Computed values

one NH3 molecule on free-standing monolayer h-BN with a triangular nine-atom hole (six B and three N) whose 9 rim atoms each carry one H, at the transition state for passing through | r2SCAN+rVV10 | center-of-mass height h_COM measured from the sheet midplane 0.24 Å | lateral center-of-mass offset from the defect center 0.27 Å | acute angle between the line from the molecule's N to the mean of its H and the sheet's normal 60 degrees | Bader charge of the molecule 0.02 e | minimum molecule–sheet distance d(N_mol–H_sheet) 2.13 Å | shortest distance from the molecule's H to the sheet's H 2.02 Å
single CO molecule on suspended graphene with one H-terminated nanopore (ten atoms of two adjacent rings missing, one H on each of 8 rim atoms), in its physisorption well | r2SCAN+rVV10 | center-of-mass height h_COM measured from the sheet midplane 2.23 Å | lateral center-of-mass offset from the defect center 0.40 Å | angle between the line from the molecule's O to its C and the normal that points away from the sheet 120 degrees | Bader charge of the molecule 0.00 e | minimum molecule–sheet distance d(C_mol–H_sheet) 2.87 Å | shortest distance from the molecule's C to the sheet's C 3.62 Å
one H2O molecule on free-standing monolayer 1H-WS2 with two S vacancies, one in each face and as close as they can be, in its physisorption well | r2SCAN+rVV10 (remark: the molecule can also react with the sheet) | center-of-mass height h_COM measured from the sheet midplane 3.62 Å | lateral center-of-mass offset from the defect center 0.13 Å | angle between the line from the molecule's O to the mean of its H and the normal that points away from the sheet 111 degrees | Bader charge of the molecule -0.04 e | minimum molecule–sheet distance d(H_mol–W_sheet) 3.12 Å | longest O-H bond length in the molecule 0.969 Å
pristine freestanding hexagonal SiO₂ bilayer with one CO₂ molecule on it, in its well within the opening | r2SCAN+rVV10 | center-of-mass height h_COM measured from the sheet midplane 2.51 Å | acute angle between the molecule's axis and the sheet's normal 0 degrees | Bader charge of the molecule -0.04 e | minimum molecule–sheet distance d(C_mol–O_sheet) 2.69 Å | longest C-O bond length in the molecule 1.180 Å | pore dilation (average lateral displacement of the closest sheet atoms away from the guest species) 0.02 Å
one H2O molecule on free-standing pristine monolayer InSe, in its physisorption well | r2SCAN+rVV10 | center-of-mass height h_COM measured from the sheet midplane 5.28 Å | angle between the line from the molecule's O to the mean of its H and the normal that points away from the sheet 95 degrees | Bader charge of the molecule -0.01 e | minimum molecule–sheet distance d(H_mol–Se_sheet) 2.92 Å | minimum molecule–sheet distance d(O_mol–Se_sheet) 3.47 Å | minimum molecule–sheet distance d(O_mol–In_sheet) 3.85 Å